Simulation summary

HSE06+SOC gives the In₀.₁₂₅Al₀.₂₅Ga₀.₆₂₅N/In₀.₁₂₅Al₀.₃₇₅Ga₀.₅N interface on a (10−10) GaN substrate (remark: this method failed a lab check: barrier for holes) a valence band lineup (In₀.₁₂₅Al₀.₂₅Ga₀.₆₂₅N measured from In₀.₁₂₅Al₀.₃₇₅Ga₀.₅N) of 0.092 eV.

HSE06+SOC predicts that electrons in the conduction band of hexagonal sodium bismuthide (P6₃/mmc, hexagonal) has a Seebeck coefficient at 300 K and a carrier concentration of 1e+18 cm⁻³ of -64 μV/K.

r²SCAN+SOC predicts that NiCu₄S₄ (I-42m, tetragonal) has a magnetic anisotropy constant K of -0.35 MJ/m³ and a magnetic anisotropy energy (MAE) of -0.32 meV per magnetic atom.

r²SCAN with HSE06 band edges gives a substitutional Ca impurity at the Na site in O3-RhNaO₂ (at the chemical potential limit most favorable to the defect) (remark: further charges may be stable) a formation energy (EF = Eg/2) of 0.79 eV.

DFT-r2SCAN gives Zn₂FeZr₃ (Cmmm, orthorhombic) a mean spins by Hirshfeld partitioning (Fe) of 1.72 μB.

DFT-r2SCAN gives InAgBa₄O (Cmcm, orthorhombic) a main component Vzz of the EFG tensor at Ag of -7.01 ×10²¹ V/m², an EFG asymmetry parameter η at the Ag site of 0.24, a main component Vzz of the EFG tensor at In of 4.34 ×10²¹ V/m², an EFG asymmetry parameter η at the In site of 0.67, an In quadrupolar coupling magnitude of 80.9 MHz and a frequency of the uppermost In NQR line of 13.0 MHz.

DFT-r2SCAN gives monosodium phosphoramidate (P6₃, hexagonal) an rms thermal displacement of N atoms parallel to c at 298 K of 0.098 Å, a root-mean-square displacement of nitrogen perpendicular to the c axis at 298 K of 0.097 Å, an rms thermal displacement of H atoms parallel to c at 298 K of 0.149 Å and a root-mean-square displacement of hydrogen perpendicular to the c axis at 298 K of 0.150 Å.

HSE06+SOC predicts that Sb₄S₃ (R-3m, rhombohedral) has a Seebeck coefficient at zero doping and 900 K with 1/τ(E) ∝ DOS(E) of 1 μV/K.

r²SCAN+U gives SrMgCrP₂O₈ (P-1, triclinic) (calculated at 300 K) a 100 × τ_4ph⁻¹/τ_total⁻¹ for heat-carrying modes of 14 and a coherence contribution to lattice thermal conductivity in percent of 19.

DFT-r2SCAN predicts that BaZnTe2O7 (Ama2) has a polaron-renormalized electron effective mass of 3.6 m0.

GW (G₀W₀@r²SCAN) gives cuprous oxide (Cmcm, orthorhombic) a computed min. direct gap of 2.00 eV, a QP weight at the VBM of 0.68, a quasi-particle pole strength at the conduction band bottom of 0.70, a computed band gap including spin-orbit coupling of 1.66 eV and a computed minimum direct band gap with spin-orbit coupling of 2.00 eV. In experiments on Cu2O (Pn-3m), the band gap is 2.2 eV (direct). In experiments on Cu2O (phase not stated), the band gap is 2.17 eV (2 K, direct, dipole-forbidden; yellow exciton series limit, exciton absorption spectrum).

r²SCAN+SOC gives BiGdO₄ (C2/c, monoclinic) a magnetic anisotropy constant K of 0.047 MJ/m³ and a magnetic anisotropy energy (MAE) of 0.024 meV per magnetic atom.

HSE06+SOC gives hole carriers in SbAsTeSe₂ (R3m, rhombohedral) a maximum S²σ/τ at 900 K of 85 ×10¹⁰ W/(m K² s).

DFT-r2SCAN predicts that IrBa₂KO₄ (I4/mmm, tetragonal) has a main component Vzz of the EFG tensor at Ir of 26.7 ×10²¹ V/m², an EFG asymmetry parameter η at the Ir site of 0.72, an Ir quadrupolar coupling magnitude of 526 MHz and a frequency of the uppermost Ir NQR line of 285 MHz.

r²SCAN+rVV10 gives BeO(0001)A on YScO₃(110) an interfacial work of separation of 2.01 J/m^2, a shortest film–substrate distance of 1.61 Å and an interfacial dipole of 1.11 eV.

DFT-r2SCAN gives Nb₃Ba₄O₁₀ (I4/mmm, tetragonal) an optical dielectric constant (real part, 633 nm) of -0.07 and an imaginary part of the relative permittivity at 633 nm of 0.38.

r²SCAN+U predicts that Fe₂ZnBa₂F₁₄ (Pc, monoclinic) has an on-site magnetic moment m_Zn of -0.07 μB.

r²SCAN with HSE06 band edges gives a substitutional Mn impurity at the Ti site in orthorhombic barium titanate (remark: By its imaginary polar vibration the perfect crystal would distort at 0 K, and these numbers are for the undistorted form) a charge-state transition level (+/0) referenced to the VBM of 0.82 eV, a charge-state transition level (+/0) under the CBM of 2.92 eV, a charge-state transition level (0/−) referenced to the VBM of 2.37 eV, a charge-state transition level (0/−) under the CBM of 1.38 eV, a charge-state transition level (−/2−) referenced to the VBM of 2.60 eV and a charge-state transition level (−/2−) under the CBM of 1.14 eV.

r²SCAN+SOC gives Ga₂Fe₅Si (I4/mmm, tetragonal) a Si orbital magnetic moment (spin quantization axis along c) of -0.003 μB and a m_orb(Si) for M ∥ a of -0.003 μB.

DFT-r2SCAN gives Y5Ir2Au (I4/mcm) a main component Vzz of the EFG tensor at Ir of -17.9 ×10²¹ V/m², an EFG asymmetry parameter η at the Ir site of 0.33, an Ir quadrupolar coupling magnitude of 354 MHz, a frequency of the uppermost Ir NQR line of 180 MHz, a main component Vzz of the EFG tensor at Au of -0.84 ×10²¹ V/m² and an EFG asymmetry parameter η at the Au site of 0.00.

DFT-r2SCAN predicts that Zn₃Pt₂IrY₃ (P-62m, hexagonal) has a main component Vzz of the EFG tensor at Ir of 4.48 ×10²¹ V/m², an EFG asymmetry parameter η at the Ir site of 0.00, an Ir quadrupolar coupling magnitude of 88.5 MHz and a frequency of the uppermost Ir NQR line of 44.2 MHz.

r²SCAN with HSE06 band edges predicts that interstitial O in wollastonite (calcium metasilicate) (P-1, triclinic) (at the chemical potential limit most favorable to the defect) has a formation energy at the VBM for charge state +2 of 0.67 eV.

r²SCAN with hybrid band edges predicts that the interface between a-Y₀.₇Ta₀.₃O₁.₃₁N₀.₃₃ and monolayer MoS₂ (remark: a learned potential made the glass; this method failed its lab check) has a hole barrier height of -0.198 eV.

DFT-HSE06 predicts that Al on Ge's site next to interstitial H in α-quartz GeO2 (P3121) has a charge-state transition level (+/0) referenced to the VBM of 0.62 eV and a charge-state transition level (+/0) under the CBM of 4.93 eV.

r²SCAN+SOC gives Ga₃Mn (Pnma, orthorhombic) a magnetic anisotropy constant K of 0.11 MJ/m³ and a magnetic anisotropy energy (MAE) of 0.043 meV per magnetic atom.

HSE06+SOC gives GaPt₂Ti₂Sb (I-42d, tetragonal) a Sa (undoped, 600 K) of -138 μV/K, a Sa (undoped, 900 K) of -157 μV/K and a thermopower S (undoped, c direction, 900 K) of 106 μV/K.

r²SCAN+SOC gives Ni₂Fe (C2/m, monoclinic) a magnetic anisotropy constant K of 0.25 MJ/m³, a magnetic anisotropy energy (MAE) of 0.017 meV per magnetic atom, a μ₀H_K of 0.40 T, a dimensionless magnetic hardness (κ) of 0.36 and a theoretical limit of the magnetic energy product (BH)_max of 366 kJ/m³.

r²SCAN+SOC gives V₃AsN (Cmcm, orthorhombic) a magnetic anisotropy constant K of 0.021 MJ/m³ and a magnetic anisotropy energy (MAE) of 0.0040 meV per magnetic atom.

GW (G₀W₀@r²SCAN) gives BaNi₂P₂O₈ (R-3, rhombohedral) a computed min. direct gap of 5.65 eV and a computed band gap including spin-orbit coupling of 5.62 eV.

r²SCAN shifted to the HSE06 gap predicts that Np₃Cs₄Si₄O₁₇ (C2/m, monoclinic) has an ideal PCE at 0.5 μm absorber thickness (direct transitions only) of 15.5 %.

DFT-r2SCAN gives gold-197 Mössbauer spectra of GaAuV₂ (P4/mmm, tetragonal) a quadrupolar splitting for Au of -3.40 mm/s, a main component Vzz of the EFG tensor at Au of -32.1 ×10²¹ V/m² and an EFG asymmetry parameter η at the Au site of 0.00.

DFT-r2SCAN gives YPt2Sn (Cmcm) a main component Vzz of the EFG tensor at Pt of -23.1 ×10²¹ V/m² and an EFG asymmetry parameter η at the Pt site of 0.86.